| compound | system | theory | displacement angle θ relative to ⟨110⟩ (other Si of the two in the defect) [°] |
|---|---|---|---|
| GaP | silicon-silicon pair (Si_Ga–Si_Ga), charge +1, C2v symmetry, local vibrational mode: the highest of 6, shared by the defect's Si and Si | r2SCAN meta-GGA | 2 |